Task: estimate the MACE-MPA-0 (machine-learned potential) result for Sc6PtSe2 in P-62m.
Answer: bulk modulus 81 GPa

Q: What does SevenNet-l3i5 (machine-learned potential) give for triclinic lanthanum indium gallium oxide La$_{4}$InGa$_{3}$O$_{12}$ in No. 2?
A: The bulk modulus is 150 GPa.

Task: estimate the PET-OMat-S (machine-learned potential) result for rock-salt ScS in Fm-3m.
Answer: bulk modulus 97 GPa

Q: What does DFT-r2SCAN give for tetragonal Cs$_{2}$K$_{2}$Mg$_{4}$Sb$_{3}$As in No. 107?
A: The bulk modulus is 20 GPa.

Task: estimate the SevenNet-l3i5 (machine-learned potential) result for orthorhombic lanthanum palladium germanide La$_{3}$Pd$_{3}$Ge in No. 44.
Answer: bulk modulus 66 GPa

Q: What does DFT-PBEsol give for tetragonal Ti-Mo-Zn compound Ti$_{3}$Mo$_{2}$Zn in No. 123?
A: The bulk modulus is 152 GPa.

Task: estimate the DFT-PBEsol result for tetragonal Ti-Zn-Sn compound Ti$_{2}$ZnSn in No. 139.
Answer: bulk modulus 121 GPa

Q: What does PET-MAD-S 1.6 (machine-learned potential) give for orthorhombic Nb-Sn-Pb compound Nb$_{2}$Sn$_{3}$Pb in No. 43?
A: The bulk modulus is 90 GPa.

Q: What does DFT-PBEsol give for orthorhombic Pd-Au-Al compound Pd$_{6}$Au$_{5}$Al in No. 71?
A: The bulk modulus is 184 GPa.

Q: What does DFT-PBEsol give for rhombohedral barium hafnium arsenide BaHfAs$_{2}$ in No. 166?
A: The bulk modulus is 70 GPa.

Q: What does DFT-PBEsol give for MgHgO2 in R-3m?
A: The bulk modulus is 103 GPa.

Task: estimate the PET-OMAD-S (machine-learned potential) result for tetragonal Mg-In-Ga compound Mg$_{5}$In$_{2}$Ga in No. 139.
Answer: bulk modulus 42 GPa

Task: estimate the PET-OMat-S (machine-learned potential) result for NbV2Ga2 in C2/m.
Answer: bulk modulus 146 GPa

Q: What does DFT-PBEsol give for tetragonal barium scandium arsenide BaSc$_{2}$As$_{2}$ in No. 139?
A: The bulk modulus is 45 GPa.

Task: estimate the DFT-PBEsol result for orthorhombic Cr-Mn-Fe-Ni compound CrMnFeNi$_{5}$ in No. 71 (remark: doubtful).
Answer: bulk modulus 207 GPa

Q: What does DFT-PBEsol give for orthorhombic vanadium indium carbide V$_{5}$InC$_{2}$ in No. 71?
A: The bulk modulus is 217 GPa.